- NiPtS₄ in P2/m: r2SCAN+D3(BJ) unit-cell parameter b 3.454 Å, lattice constant c 5.975 Å, ρ 6.184 g/cm³, mean nearest-neighbour (NN) spacing 2.293 Å, β (conventional cell) 90.16 degrees